## hcp Hf (space group P63/mmc)
PET-OMAD-S (machine-learned potential) results
frequency of the lowest Γ-point optical mode (negative values denote imaginary frequencies): 76.24 cm-1

## 2H-SiC (space group P63mc), started as wurtzite
vdW-DF-cx results
remark: doubtful: it includes the strain energy of another functional's geometry
relative energy E_rel (reference: R3m structure): 5.18 meV/atom

## CaBe₂CS (space group No. 156), +3.6% (0001) biaxial strain
revPBE results
energy relative to the unstrained structure: 19.74 meV/atom
mean biaxial stress (tension positive): 6.474 GPa

## Ca3Ag3PSb2 (space group P-6)
PBE+rVV10L results
remark: doubtful: it includes the strain energy of another functional's geometry
ΔE_f: -0.71 eV per atom

## Al4NP3 (space group R3m)
BLYP results
calculated E_g (direct): 0.534 eV

## rutile SnO2 (space group P42/mnm)
optB88-vdW results
calculated band gap E_g: 0.49 eV
experiment: band gap 3.6 eV (tetragonal)

## w-BN, -3% (0001) biaxial strain
PBE0@PBE results
calculated band gap E_g: 6.89 eV
experiment: unstrained BN (phase not stated): band gap 6.0 eV (indirect)

## ZrTa8AlC6 (space group P-6m2), +0.8% biaxial strain in the (0001) plane
PBEsol results
V/N: 13.2 Å3/atom